Compound, Space group, System, Theory, Remark, Result
ordered Hf0.5Zr0.5O2, Pc, "oxygen divacancy, O sites coordinated by 2 Hf + 1 Zr (mean bond 2.11 Å) and by 2 Hf + 2 Zr (mean bond 2.19 Å), magnetic moment 0 μB for q = -2 and 1 μB for q = -3", DFT (r2SCAN), one charge is never the lowest (negative U); one charge would lose its carrier to a band; from an extrapolated curve; such values missed their lab check, "ΔE_rel at q = -3, initial geometry q = -2 0.68 eV; SHR in charge state -3, from the geometry of charge state -2 19"
bare monoclinic ZrO2(-111), -, "W atom (in F4W; bonded to 4 F, and to 2 O of the surface) of the adsorbed product of the step WF5* → WF4* + F* (earlier: WF6 dissociates at its bond to F), coverage 0.75 per nm²", HSE06 ΔSCF on r2SCAN+rVV10 geometries, "not checked against measurements; the product may have lower forms; less sure, as electrons probably drifted into a level that the hole pulls down; less sure for a transition metal in a compound", ΔBE(W 4f7/2) vs. gas-phase WF6 (reference W bonded to 6 F) -4.42 eV